{"formula": "diamond cubic silicon", "sg": "Fd-3m", "case": "nitrogen-vacancy complex (v_Si–N_Si), charge 0, spin 1/2, about Cs symmetry, nucleus: Si with 4 Si at 2.35 to 2.37 Å, 3.82 Å from the atom with the most spin, mean of 2 alike", "xc": "r²SCAN on HSE06 geometries", "remark": "the isotropic part lacks core polarization", "isotropic ²⁹Si hyperfine parameter A_iso [MHz]": -31.9, "anisotropic part b of the silicon-29 hyperfine interaction (where A∥ = a + 2b) [MHz]": -4.68}
{"formula": "4H-silicon carbide", "case": "oxygen at an interstitial site adjacent to a missing silicon atom (O_i–v_Si), 4H polytype, charge -1, spin 1/2, on the hexagonal site of Si, about Cs symmetry, nucleus: Si with 4 C at 1.82 to 1.89 Å, 1.82 Å from the atom with the most spin, mean of 2 alike", "xc": "HSE06 hybrid DFT", "remark": "the isotropic part lacks core polarization", "isotropic ²⁹Si hyperfine parameter A_iso [MHz]": 32.2, "anisotropic part b of the silicon-29 hyperfine interaction (where A∥ = a + 2b) [MHz]": 0.77}
{"formula": "alpha-quartz silica", "sg": "P3221", "case": "hydrogen at an interstitial site adjacent to a substitutional carbon impurity at the silicon site (H_i–C_Si), charge 0, spin 1/2, about C1 symmetry, nucleus: Si with 4 O at 1.60 to 1.61 Å, 2.93 Å from the atom with the most spin", "xc": "DD-PBE0 on HSE06 geometries", "remark": "this charge is never the stable one; the isotropic part lacks core polarization", "isotropic ²⁹Si hyperfine parameter A_iso [MHz]": -12.0, "anisotropic part b of the silicon-29 hyperfine interaction (where A∥ = a + 2b) [MHz]": -2.14}
{"formula": "β-silicon nitride", "sg": "P63/m", "case": "carbon at an interstitial site (C_i), charge 0, spin 1, about Cs symmetry, nucleus: Si with 4 N at 1.73 to 1.74 Å, 5.25 Å from the atom with the most spin", "xc": "r²SCAN on HSE06 geometries", "remark": "the isotropic part lacks core polarization", "isotropic ²⁹Si hyperfine parameter A_iso [MHz]": -4.71, "anisotropic part b of the silicon-29 hyperfine interaction (where A∥ = a + 2b) [MHz]": -0.34}